Computed values

2D SnSiSe2 (SnS prototype), top Si+Se, bottom Sn+Se, polarization flipped uniformly across the cell, lattice held fixed, s = path length covering all atoms by r2SCAN+rVV10 (remark: not checked against measurements) -> metal polar displacement (armchair, s = 2.36 Å) -0.15 angstrom, metal polar displacement (armchair, s = 2.85 Å) -0.49 angstrom, metal polar displacement (armchair, s = 3.16 Å) -0.64 angstrom